Calculated properties

| Compound | Symmetry | System | Theory | Remark | Result |
|---|---|---|---|---|---|
| Al(dmap)Cl2 adsorbed on Al/Ni-terminated NiAl(110) | - | dmap: 1-dimethylamino-2-propoxide | r2SCAN+rVV10//rev-vdW-DF2 | the same calculation in rev-vdW-DF2 missed its lab check; an adsorbate has partly split | adsorption energy (negative if bound) -1.87 eV; formation energy (against Al(s), CH4(g), H2O(g), NH3(g), HCl(g) and H2(g)) -1.03 eV |
| Zr3Cu4Si2 | P-62m | cell and coordinates from the r²SCAN meta-GGA | PBEsol | - | ballistic conductance per area (across the (0001) plane) 0.226 ×10¹⁵ S/m²; ballistic conductance per area (across the (10-10) plane) 0.226 ×10¹⁵ S/m²; ballistic conductance per area (across the (11-20) plane) 0.224 ×10¹⁵ S/m²; ballistic conductance per area (across the (10-11) plane) 0.238 ×10¹⁵ S/m² |
| α-quartz silica | P3221 | point defect As_O, M_tot = 1 μ_B at q = 0, M_tot = 0 μ_B at q = -1 | DD-r2SCAN | a lower state was found; such values missed their lab check | emission width at 0 K (electron capture at charge 0) 0.62 eV; emission width at 0 K (hole capture at charge -1) 0.62 eV |
| reaction Ir(CH2CHCH2)3(g) + 21/2 H2(g) → Ir(s) + 9 CH4(g) | - | - | RPBE//rev-vdW-DF2 | this method missed its lab check, putting depositions too far uphill | electronic reaction energy -11.75 eV; reaction free energy with each gas at 1 bar (200 °C) -9.30 eV; reaction free energy with each gas at 1 bar (300 °C) -9.10 eV; reaction free energy with each gas at 1 bar (400 °C) -8.86 eV |
| m-zirconium dioxide | - | point defect N_i, most stable configuration of each charge state | HSE06 | not checked against measurements | transition level above the valence band top at a hydrostatic volume change of -1.5% (+1/-1) 2.581 eV; transition level above the valence band top at a hydrostatic volume change of +1.5% (+1/-1) 2.537 eV; transition level above the valence band top at -2% biaxial strain in the (001) plane (+1/-1) 2.580 eV; transition level above the valence band top at +2% biaxial strain in the (001) plane (+1/-1) 2.531 eV; transition level above the valence band top at -1% strain under uniaxial stress along [100] (+1/-1) 2.582 eV; transition level above the valence band top at +1% strain under uniaxial stress along [100] (+1/-1) 2.519 eV |
| W(NtBu)2(NMe2)2 adsorbed on bare cubic TaN(100), distorted | - | coverage 0.65 per nm², intact | r2SCAN+rVV10 | the thin slab distorts; the surface is metastable, as it has a lower form; at best metastable, as a reacted form is lower in r2SCAN+rVV10; a bond of the surface opens | shortest bond from adsorbate N to surface Ta 2.15 Å; shortest bond from adsorbate W to surface N 1.94 Å; largest change in W-N bond length on adsorption 0.264 Å; largest change in C-N bond length on adsorption 0.050 Å |
| reaction Si(SiH3)F2-SiH3 + HF (Si-Si cleavage, aqueous, Si cluster model) | - | plus 3 explicit H2O, etchant conc. 1 M, proceeding associatively | r2SCAN-D4/SMD//B3LYP-D4 | this method missed its lab check | Gibbs energy of the reactant complex relative to the separated reactants (25 °C) 24.3 kJ/mol; Gibbs energy of the first transition state relative to the separated reactants (Si-F forms and H transfer, 25 °C) 21.7 kJ/mol; Gibbs energy of the intermediate relative to the separated reactants (adduct, 25 °C) 15.8 kJ/mol; Gibbs energy of the second transition state relative to the separated reactants (Si-Si breaks and 2 H transfers, 25 °C) 65.5 kJ/mol; Gibbs energy of the product complex relative to the separated reactants (25 °C) -94.5 kJ/mol |
| reaction Co(CH3C(O)CHC(CH2)O)(acac)* → Co(acac)* + CH3C(O)CHC(CH2)O* on Si-terminated CoSi2(111) | - | acac: acetylacetonate | optB88-vdW//rev-vdW-DF2 | this method puts whole depositions too far uphill | reaction energy (each species adsorbed separately) -0.74 eV |
| amorphous HfO2 with 6.7 OH per nm² | - | reaction Hf(NMe2)4 → HfC8H24N4(H)* (in which the surface's O-H bond parts, with what it took from the surface in brackets; Hf(NMe2)4 = tetrakis(dimethylamido)hafnium) at a full inhibitor layer of methoxytrimethylsilane (bound by SiMe3(OMe) + H* → SiC3H9* + CH4O; 2.5 per nm²), 1.19 nm² cell | r2SCAN+rVV10 | an unconfirmed saddle; one patch of a glass that a learned potential made | reacting N-H distance at the transition state 1.36 Å; reacting O-H distance at the transition state 1.17 Å |
| gas-phase reaction SiMe3(OEt) + NH3 → SiMe2(NH2)(OEt) + CH4 | - | - | transition-state theory on CCSD(T)//PBE0-D3(BJ) | not checked against measurements; the barrier from the reactants' complex may be much higher | log10 of the rate per molecule in s⁻¹ under 100 Pa of the co-reactant (200 °C) -20.3; log10 of the rate per molecule in s⁻¹ under 100 Pa of the co-reactant (300 °C) -16.3; log10 of the rate per molecule in s⁻¹ under 100 Pa of the co-reactant (400 °C) -13.5 |
| clean (100) surface of copper | - | etch step HBr(g) → Br (on 4 Cu) + H (on 2 Cu) (HBr breaking its H-Br bond), 1.01 nm² surface cell | RPBE//r2SCAN+rVV10 | not checked against measurements | reaction energy (from the separated reactants to the product) -1.08 eV |
| gaseous Al(O)H | - | name: hydridooxoaluminium | binary-encounter-Bethe (BEB) theory on Hartree-Fock orbitals with an ωB97M-V threshold | not checked against measurements | peak total electron-impact ionization cross section 5.50 Å²; electron energy at the peak of the ionization cross section 69 eV |
| amorphous 4:2:3 indium-gallium-zinc oxide | - | O atom (bonded to 2 In, 1 Ga and 1 Zn; 2.67 Å from the defect) at interstitial H (charge -1; as H on metal; nearest metals In at 1.8 Å, In at 2.2 Å, Zn at 2.4 Å, In at 2.5 Å and In at 3.1 Å) | LAK on r2SCAN geometries | such values missed their lab check; a learned potential made the glass; usually not the lowest form at this charge | quadrupole coupling C_Q of ¹⁷O -2.58 MHz |
| H-terminated Si0.5Ge0.5(100)-(2×1) (one H per dimer atom) | - | C atom (in C3H7O; bonded to 3 H and C; one of 2 alike) of reacted acetone (turned into C3H7O (with H from the slab, on Si)), areal coverage of 0.82 per square nanometer | PBEsol ΔSCF on r2SCAN+rVV10 geometries | not checked against measurements; one random arrangement of the alloy; other products may be lower | core-level C 1s binding-energy shift (relative to C bonded to 3 H and C in gaseous acetone) -1.78 eV |
| gas-phase dissociative ionization e⁻ + Htriaz → (CH3)2CHNHNNC(CH3)2 + H⁺ + 2 e⁻ | - | parent molecule: 1,3-diisopropyltriazene | ωB97M-V//ωB97X-D3(BJ) | - | thermochemical threshold energy at 0 K 16.70 eV |
| SiICH3(ads) → CH3(ads) + SiI(ads) on NbSi2(10-12) with Si termination | - | - | RPBE//rev-vdW-DF2 | the surface itself rearranges | activation barrier from the adsorbed reactant 1.11 eV |
| amorphous InGaZnO4 | - | Ga atom (bonded to 4 O; 2.90 Å from the defect) at an O vacancy (charge +2; the missing O was bonded to 1 Ga and 2 Zn; nearest metals Zn at 2.6 Å, Zn at 2.8 Å, Zn at 2.9 Å, Ga at 2.9 Å and Ga at 3.5 Å) | HSE06 on r2SCAN geometries | such values missed their lab check; a learned potential made the glass | quadrupole coupling C_Q of ⁷¹Ga -35.3 MHz |
| L12 LuPt3 | - | cell and coordinates from the r²SCAN meta-GGA | r2SCAN + spin-orbit coupling | - | mean Fermi velocity 4.69 ×10⁵ m/s |
| clean ruthenium (0001) surface | - | reaction [C2H3O2]* + Ru(C6H6)(chd) → [C2H3O2]Ru(C6H6)* + chd (Ru(C6H6)(chd) = (benzene)(1,3-cyclohexadiene)ruthenium) at a full inhibitor layer of acetic acid (bound by AcOH → C2H3O2* + ½ H2; 7.6 per nm²), 1.57 nm² periodic slab, gas held at 10 Pa | transition-state theory on r2SCAN+rVV10 | not checked against measurements; from a constrained structure, not a true saddle; the true top may be higher; with estimated vibrations | log10 of the net rate per site in s⁻¹, ignoring competing reactions (150 °C) -33.0; log10 of the net rate per site in s⁻¹, ignoring competing reactions (250 °C) -26.5; log10 of the net rate per site in s⁻¹, ignoring competing reactions (350 °C) -22.2 |
| a-In-Zn-O (cation ratio In:Zn = 5:1) | - | In atom (bonded to 5 O; 2.50 Å from the defect) at interstitial H (charge +1; as a hydroxyl; nearest metals In at 2.5 Å, In at 2.6 Å, In at 2.7 Å, In at 2.9 Å and In at 3.0 Å) | r2SCAN | such values missed their lab check, which had only other elements; a learned potential made the glass | quadrupole coupling C_Q of ¹¹⁵In 323 MHz; field-gradient asymmetry η 0.05 |
| hydrogenated amorphous carbon (a-C:H) with 36% H (modelled as C96H54) | - | one NO molecule, at one cell's bottleneck, in a ring of 21 C atoms, centred 1.29 Å from the nearest atom of the undisturbed glass, closest contact O to H 2.07 Å | r2SCAN+rVV10 | the glass is a bond-switching model; the search can miss sites where the gas takes an electron or reacts | length of the hop over the barrier 4.9 Å; largest net move of an atom of the glass in the hop over the barrier 0.4 Å; barrier of that single hop from its shallower side (at coarser settings) 0.98 eV; barrier of that single hop from its deeper side (at coarser settings) 1.28 eV |
| HfSiO4 | I41/amd | Ti on Si's site | DD-RSH-CAM | this method missed its lab check on levels | zero phonon line (hole capture at charge -1) 6.30 eV; relaxation energy (hole capture at charge -1) 1.38 eV; mean phonon energy (hole capture at charge -1) 95 meV; lower bound on the Huang Rhys factor (hole capture at charge -1) 14.6; classical barrier to nonradiative capture (hole capture at charge -1) 4.40 eV; emission peak if radiative (hole capture at charge -1) 4.92 eV |
| O-vacancy center near the dielectric/semiconductor interface of HfO2/SiO2/s-Si0.75Ge0.25(001) (strained to Si) | - | 2.6 Å into the amorphous SiO2 from interface 1, the upper (001) face of Si0.75Ge0.25 against SiO2, total charge 0, reaction: among the atoms of Si-Si + H2, a step that breaks H-H and forms Hf-O, Si-H and Si-H | HSE06 | one path at one site in one model; a more direct path may be much lower; not checked against measurements | energy of the transition state relative to the neutral site alone and H2 in the gas 1.80 eV |
| amorphous 1:3:6 indium-gallium-zinc oxide | - | Ga atom (bonded to 4 O; 2.83 Å from the defect) at interstitial H (charge -1; as a hydroxyl; nearest metals Zn at 2.5 Å, Zn at 2.6 Å, Zn at 2.7 Å, Ga at 2.8 Å and Ga at 2.8 Å) | HSE06 on r2SCAN geometries | such values missed their lab check; a learned potential made the glass; metals trap two of the electrons, and in HSE06 such forms are almost never as stable as charge +1 | quadrupole coupling C_Q of ⁷¹Ga 11.8 MHz |